| Compound | Symmetry | Theory | Surface formation energy [J/m2] |
|---|---|---|---|
| Na₃BrCl₂(213̄2) | P3̄m1 | DFT-r2SCAN | 0.29 |
| stannite Cu₂MnGeTe₄(001) | - | DFT-r2SCAN | 0.36 |